DFT results

Task: estimate the HSE06 result for Nb2CrMo3 in R-3m, rhombohedral.
Answer: longitudinal speed of sound in a polycrystal 5.996 km/s, transverse speed of sound in a polycrystal 2.589 km/s and elastic Debye temperature 345.2 K